When orthorhombic GaAl3Zn4Ca2 in C222 is calculated with optB86b-vdW (remark: doubtful: it includes the strain energy of another functional's geometry), the E_form is -0.33 eV/atom.
We ran DFT-PBEsol on tetragonal NiV in P4/mmm (remark: without LO-TO splitting) and found that its ω_max(Γ) is 283 cm-1.